- Pt₃Ga₂ in P6₃/mmc: r²SCAN interband ε2 averaged over 800–2500 nm 41
- Y₂ZrRu in Imm2: r²SCAN ΔEf -0.2 eV/atom
- Zr₃RhPt₂In₂Al in Amm2: r²SCAN interband ε2 averaged over 800–2500 nm 23
- C2H6FeO6 in P21/c: r²SCAN+U+rVV10 compression modulus 28 GPa
- RbMn₂PuCl₈ in R32: r²SCAN+U+rVV10 volume 28 Å^3/atom
- TaV2Ge6 in C222: r²SCAN Ge 4p electron count per atom (filled states) 2.7, barycentre of the filled part of the Ge 4p band referenced to the Fermi energy -4.41 eV
- CsTl₂Br₈ in C2/m: r²SCAN+rVV10 DOS at the Fermi level (SOC included) 0.26 per eV per atom
- Sc₄AgAu₂Zn in R-3m: r²SCAN CIELAB lightness L* 65, a* value 7, b* (CIELAB color) -2, chroma C* 7
- Ba₂RhAuN in P4/mmm: r²SCAN+rVV10 orbital-resolved DOS at EF for Ba 5d (eV⁻¹ per Ba atom) 0.46, orbital-resolved DOS at EF for Rh 4d (eV⁻¹ per Rh atom) 0.42, orbital-resolved DOS at EF for Au 5d (eV⁻¹ per Au atom) 0.029, orbital-resolved DOS at EF for N 2p (eV⁻¹ per N atom) 0.24
- PbZnUO₅ in C2/c: r²SCAN me* (6° from c*) 16 m_0, electron effective mass me* along the b direction 21 m_0, electron effective mass me* at 6° from a 23 m_0
- W3MoTe6Se2 in P3m1: r²SCAN+rVV10 E_hull 42 meV atom⁻¹, cohesive energy 4.55 eV/atom, density 8.94 g/cm^3, spin-orbit-corrected formation energy per atom -0.222 eV/atom
- MgMn4Si8O22 in P1: r²SCAN+U calculated minimum vertical gap between the valence and conduction bands 0.94 eV
- ZrFeB₄ in Pbam: r²SCAN ΔEf -0.6 eV/atom
- Sc4Mg3Hf in P4/mmm: r²SCAN ρλ along the worst axis 53.4 ×10⁻¹⁶ Ω m²
- SrTcN₃ in C2/c: r²SCAN shifted to the HSE06 gap calculated absorption edge offset above Eg 0.03 eV, direct optical absorption onset E_onset at 10 μm⁻¹ 2.69 eV, absorption coefficient at 589 nm from direct transitions 0.00 per μm, ideal solar conversion efficiency of a 0.5 micron thick PV cell without phonon-assisted absorption 10.2 %
- La₃NiIr₂Sn₃ in P-62m: r²SCAN Drude plasma energy ħΩ_p 2.93 eV, root-mean-square Fermi velocity 4.13 ×10⁵ m/s, electrical resistivity times electron MFP 26.1 ×10⁻¹⁶ Ω m², minimum plasma frequency 2.36 eV, largest intraband plasma frequency 3.81 eV, resistivity scaling figure of merit ρλ for the best axis 16.6 ×10⁻¹⁶ Ω m²